Simulation summary

We ran DFT (r2SCAN) on MnFe2Ru (I4/mmm) and found that its magnetic moment per atom is 0.63 Bohr magnetons per atom.
We ran r2SCAN+U on rhombohedral SrBiMnFeO6 (R3, no. 146) and found that its magnetic moment per atom is 0.80 Bohr magnetons per atom.
We ran r2SCAN+rVV10 on monoclinic cesium plutonium zirconium selenide (Cs3Pu2ZrSe6) (C2/m, no. 12) and found that its magnetic moment per atom is 0.92 Bohr magnetons per atom.
When EuSnSbO6 (P312) is calculated with DFT (r2SCAN), the magnetic moment per atom is 0.67 Bohr magnetons per atom.
We ran r2SCAN+U on Rb2CuPdF6 (I4/mmm) and found that its magnetic moment per atom is 0.00 Bohr magnetons per atom.
When rhombohedral ytterbium uranium oxide (YbUO4) (R-3m, no. 166) is calculated with r2SCAN+U, the magnetic moment per atom is 0.00 Bohr magnetons per atom.
When tetragonal Ca2Ni4ZnGa3 intermetallic (P-4m2, no. 115) is calculated with DFT (r2SCAN), the magnetic moment per atom is 0.06 Bohr magnetons per atom.
When tetragonal FeNi9Pt2 intermetallic (P4/mmm, no. 123) is calculated with DFT (r2SCAN), the magnetic moment per atom is 0.89 Bohr magnetons per atom.
We ran DFT (r2SCAN) on rhombohedral lithium iron copper hydride (Li3FeCuH6) (R-3m, no. 166) and found that its magnetic moment per atom is 0.00 Bohr magnetons per atom.
We ran r2SCAN+U on Tl2InNpBr8 (P2/m) and found that its magnetic moment per atom is 0.33 Bohr magnetons per atom.
We ran DFT (r2SCAN) on YbCoGeH (P4/nmm) and found that its magnetic moment per atom is 0.08 Bohr magnetons per atom.
When orthorhombic vanadium manganese boride (VMnB3) (Cmcm, no. 63) is calculated with DFT (r2SCAN), the magnetic moment per atom is 0.00 Bohr magnetons per atom.
When MnP2O6 (C2/c) is calculated with r2SCAN+U, the magnetic moment per atom is 0.00 Bohr magnetons per atom.
We ran DFT (r2SCAN) on Ta4MnCo (I422) and found that its magnetic moment per atom is 0.32 Bohr magnetons per atom.
When cubic zinc manganese chromium sulfide (ZnMnCr4S8) (F-43m, no. 216) is calculated with DFT (r2SCAN), the magnetic moment per atom is 0.50 Bohr magnetons per atom.
When orthorhombic VFe4Ga intermetallic (Cmmm, no. 65) is calculated with DFT (r2SCAN), the magnetic moment per atom is 1.38 Bohr magnetons per atom.
When hexagonal Sc6CuSn2 intermetallic (P-62m, no. 189) is calculated with DFT (r2SCAN), the magnetic moment per atom is 0.49 Bohr magnetons per atom.
We ran DFT (r2SCAN) on tetragonal Ti6ZnAl intermetallic (P4/mmm, no. 123) and found that its magnetic moment per atom is 0.00 Bohr magnetons per atom.
When tetragonal TiVSn4 intermetallic (I4/mcm, no. 140) is calculated with DFT (r2SCAN), the magnetic moment per atom is 0.13 Bohr magnetons per atom.
We ran DFT (r2SCAN) on hexagonal Ba4Al5 intermetallic (P6_3/mmc, no. 194) and found that its magnetic moment per atom is 0.09 Bohr magnetons per atom.
When tetragonal copper cobalt chloride (Cu2CoCl4) (I-42m, no. 121) is calculated with r2SCAN+U, the magnetic moment per atom is 0.00 Bohr magnetons per atom.
When monoclinic sodium copper fluoride (Na2CuF4) (P2_1/c, no. 14) is calculated with DFT (r2SCAN), the magnetic moment per atom is 0.14 Bohr magnetons per atom.
When CsCrP2TeS6 (C2) is calculated with r2SCAN+rVV10, the magnetic moment per atom is 0.00 Bohr magnetons per atom.
When V15Al (Pm-3m) is calculated with DFT (r2SCAN), the magnetic moment per atom is 0.00 Bohr magnetons per atom.
When Cr5CoRh6 (Immm) is calculated with DFT (r2SCAN), the magnetic moment per atom is 0.00 Bohr magnetons per atom.
We ran DFT (r2SCAN) on monoclinic SrCoZn11 intermetallic (C2/m, no. 12) and found that its magnetic moment per atom is 0.00 Bohr magnetons per atom.
When hexagonal manganese aluminum phosphide (Mn6AlP4) (P-6m2, no. 187) is calculated with DFT (r2SCAN), the magnetic moment per atom is 0.00 Bohr magnetons per atom.
When monoclinic potassium cerium protactinium selenide (K2CePaSe4) (P2/m, no. 10) is calculated with r2SCAN+rVV10, the magnetic moment per atom is 0.38 Bohr magnetons per atom.
When Cs2NpO2Cl4 (C2/m) is calculated with r2SCAN+U, the magnetic moment per atom is 0.11 Bohr magnetons per atom.
We ran DFT (r2SCAN) on La4Sn2Sb (I-42d) and found that its magnetic moment per atom is 0.10 Bohr magnetons per atom.
When monoclinic FeCo4Al intermetallic (C2/m, no. 12) is calculated with DFT (r2SCAN), the magnetic moment per atom is 1.61 Bohr magnetons per atom.
When Co6Al5Si (Cmmm) is calculated with DFT (r2SCAN), the magnetic moment per atom is 0.00 Bohr magnetons per atom.